Computed values

Ir(MeCp)(chd) adsorbed on Ir(111) precovered with 5.6 CO per nm², 1.61 nm² cell, chd: 1,3-cyclohexadiene | rev-vdW-DF2 (remark: includes a transfer of charge that depends on the cell, and is probably overstated) | longest Ir–C bond in the adsorbed species 2.28 Å | maximum C-C bond length within the adsorbate 1.54 Å
Ir(CH3NC(CH3)NCH2)(CO)2 adsorbed on Al/Ir-terminated IrAl(110) | rev-vdW-DF2 | longest Ir–C bond in the adsorbed species 2.06 Å | internal C-O bond length of the adsorbate 1.19 Å